Measurements on CdSe (P63mc) at ambient pressure find a Poisson's ratio of 0.37, a longitudinal speed of sound of 3.63 km/s, a transverse speed of sound of 1.54 km/s (300 K) and a Debye temperature of 180 K. Within GGA-PBEsol, cubic cadmium selenide (#216) (pressurized to 4 GPa) is found to have a polycrystalline Poisson's ratio ν (Hill average) of 0.416, a polycrystalline longitudinal elastic wave velocity vl of 3.794 km s⁻¹, a transverse elastic wave velocity in the polycrystal of 1.440 km s⁻¹ and a Debye temperature from elastic constants of 163.4 K.